First-principles data

Interstitial nitrogen paired with interstitial nitrogen in monoclinic hafnium oxide (charge +4, Ci symmetry, local vibrational mode: the 2nd highest of 5, shared by the defect's N and N) was studied in HSE06 at r²SCAN's lattice (remark: its lab check passed, but had no case like this), where its ω_harm equals 1057 cm⁻¹.
Within LAK + Boltzmann transport with a constant mean free path, InPtLa [P6̄2m] (r2SCAN structure) (remark: the same calculation in r2SCAN missed its lab check) is found to have a Hall carrier density at 295 K from the absolute value of the average Hall coefficient of 2.14 ×10²² cm⁻³ and a Hall mobility per nm of mean free path at 295 K of 1.54 cm²/Vs.
Within ωB97M-V//ωB97X-D3(BJ), the gas-phase dissociative electron attachment e⁻ + BF3(PMe3) → BF2(PMe3)⁻ (as loosely held pieces) + F (remark: not checked against measurements) is found to have an Eth (thermochemical, 0 K) of 6.42 eV.
LuPt2Si2 [I4/mmm] (r2SCAN structure) was studied in LAK + Boltzmann transport with a constant mean free path (remark: not checked against measurements), where its orbital MR (B ⊥ I, Bλ = 100 T nm, three-axis average) equals 0.88 %, its orbital MR (B ⊥ I, Bλ = 1000 T nm, three-axis average) equals 32 %, its longitudinal orbital magnetoresistance Δρ/ρ at Bℓ = 100 T nm, averaged over three axes equals 0.33 % and its longitudinal orbital magnetoresistance Δρ/ρ at Bℓ = 1000 T nm, averaged over three axes equals 11 %.
The reaction AsH3 → AsH2* + H* (with the H going to the surface's N, opening one of the surface's Si-N bonds) on amorphous Si3N4 with 4.3 NH2 and 4.3 NH per nm² (1.16 nm² cell) was studied in rev-vdW-DF2//r²SCAN+rVV10 (remark: not checked against measurements; its edge-sharing tetrahedra may be unusually reactive; one patch of a glass that a learned potential made; the slab has a lower form), where its adsorbed-product state energy with respect to the isolated reactants equals -0.11 eV.
gaseous ZrCl4(SMe2)⁻ (doublet, anion of: tetrachloro(dimethyl sulfide)zirconium) was studied in ωB97X-D3(BJ), where its Hirshfeld charge q(Zr) equals 0.29 e, its minimum Hirshfeld charge on a single Cl atom equals -0.37 e, its Hirshfeld charge of the most positive chlorine atom equals -0.32 e, its Hirshfeld charge on the dimethyl sulfide ligand equals 0.06 e, its Hirshfeld spin on Zr equals 0.79 and its lowest integrated spin density on a single Cl atom (Hirshfeld partitioning) equals 0.02.
Within ωB97X-D3(BJ), gaseous BMe2(SiCl3)⁺ (doublet, cation of: dimethyl(trichlorosilyl)borane) is found to have a B(center)–C(ligand) distance of 1.521 Å, a B-Si internuclear distance of 2.470 Å, an angle C-B-C of 148 degrees and a θ(C–B–Si) of 106 degrees.
gas-phase NH₃ activation by IrCl(CO)₂ through oxidative addition to yield IrH(NH₂)Cl(CO)₂ was studied in r²SCAN-D4//ωB97X-D3(BJ) (remark: the same calculation in ωB97M-V missed its lab check on activation energies), where its activation enthalpy ΔH‡ at 298 K for the singlet pathway from isolated reactants equals -2.8 kJ/mol.
Within DFT-PBEsol, the open step along [11-2] on the (111) surface of CoSi2 (fluorite structure, unreconstructed, terrace ending in a whole Si-Co-Si layer, one layer high, from the vicinal (153) surface with terraces 5.6 Å wide, third lowest-energy edge termination in PBEsol at midway chemical potentials, whose least coordinated atom is Co with 4 neighbours, with 1 fewer Si atom per period than the crystal and its terraces would have, for the Si atom with 6 neighbours within 2.76 Å) is found to have an outward displacement from the bulk position normal to the vicinal surface of -0.19 Å and a mean bond strain with respect to the bulk crystal of -3.6 %.
Within optB88-vdW//rev-vdW-DF2, the reaction Nb(Cp)* → Nb* + (Cp)* on Si-terminated NbSi2(10-12) (remark: the same calculation in rev-vdW-DF2 missed its lab check; a much lower path may exist; DFT didn't follow the whole path) is found to have an intrinsic activation energy of the surface step, from the adsorbed reactant of 2.98 eV.
Within PBEsol at r²SCAN's lattice, a phosphorus substitutional on carbon in 4H-silicon carbide (4H polytype, charge +1, C3v symmetry, atom: the defect's P, with 4 Si as neighbours) is found to have an Einstein frequency along the stiffest axis (all other atoms fixed) of 471 cm⁻¹.
polar orthorhombic (Pca21) ZrO₂ with Sb on 18.8% of the cation sites and compensating vacancies on 4.69% of the O sites (stress-free, one quasi-random Zr26Sb6O61 cell, uniform polarization reversal with oxygen crossing the cation planes, through Pbcm) was studied in r²SCAN+rVV10, where its transition-state volume per cation equals 34.13 Å³ and its computed band gap Eg (at the transition state) equals 2.5 eV.
The reaction Si-O + H2O → Si-OH + H-O of one molecule with one Si-O bond in borosilicate glass with an atomic ratio B:Si = 4:15 (modeled as Si₃₀B₈O₇₂) (at one 1.63 Å bond picked as typical, with the attacked Si bonded to 4 O, and the leaving O to 2 Si at an angle of 124° to the bond) was studied in PBE0-D3(BJ) on r²SCAN+rVV10 geometries (remark: the glass is a bond-switching model; a higher saddle may lie on the way), where its computed HOMO–LUMO gap of the transition-state cell at Γ equals 7.96 eV.
A substitutional zinc impurity paired with interstitial hydrogen in diamond cubic silicon (charge 0, C1 but nearly Cs symmetry, local vibrational mode: the highest of 2, mainly a stretch of Si-H) was studied in DFT-r2SCAN (remark: a nearby empty level may soften the modes too much; rough, as the stretch pulls hard on its neighbours), where its ω_harm equals 2285 cm⁻¹, its harmonic frequency calculated in the 64-atom host supercell with one k-point equals 2220 cm⁻¹, its ω_harm (defect H → D) equals 1634 cm⁻¹ and its wavenumber ν̃ in the harmonic approximation (Si-30 replacing one Si-28 atom 1.49 Å away from the defect's H) equals 2284 cm⁻¹.
A Zn atom (bonded to 4 O at 1.91 to 2.05 Å) in amorphous InGaZnO₄ with a low mass density of 5.53 g cm⁻³ (defect-free, quenched sample 7) was studied in LAK on r²SCAN geometries (remark: such values missed their lab check; a learned potential made the glass), where its ⁶⁷Zn NQCC (C_Q) equals 22.3 MHz.
the dissociation step *CHOH → *CH + *OH on the (211) facet of Rh was studied in RPBE//rev-vdW-DF2, where its intrinsic activation energy of the surface step, from the adsorbed reactant equals 1.27 eV.